Calculated properties

## lone tungsten adatom on a pseudomorphic Pd monolayer film on Cu(100)
r2SCAN+rVV10 results
remark: this method missed its lab check on metal adatoms; a lower site may have been missed; probably depends on the cell's size; the added element's arrangement is assumed; one such structure, met by chance
adsorption energy from the free atom, once it has entered or rearranged the surface: -7.173 eV

## a single Si adatom on monolayer 1T-PtSe2
r2SCAN+rVV10 results
remark: not checked against measurements; one such structure, met by chance
adsorption energy from the free atom, once it has entered or rearranged the surface: -4.450 eV

## isolated Hf adatom at the B-type step (triangular microfacet) on Zn(0001)
r2SCAN+rVV10 results
remark: this method missed its lab check on metal adatoms; probably depends on the cell's size; one such structure, met by chance
adsorption energy from the free atom, once it has entered or rearranged the surface: -5.782 eV

## single C atom adsorbed on Nb(110)
r2SCAN+rVV10 results
remark: not checked against measurements; one such structure, met by chance
adsorption energy from the free atom, once it has entered or rearranged the surface: -8.587 eV

## isolated Mo adatom on Ir(111) covered with 0.25 ML of S
r2SCAN+rVV10 results
remark: this method missed its lab check on metal adatoms; the added element's arrangement is assumed; one such structure, met by chance
adsorption energy from the free atom, once it has entered or rearranged the surface: -4.612 eV

## single Fe adatom at a close-packed step of fcc Co(100)
RPBE results
remark: the same calculation in r2SCAN+rVV10 missed its lab check on metal adatoms; one such structure, met by chance
adsorption energy from the free atom, once it has entered or rearranged the surface: -4.087 eV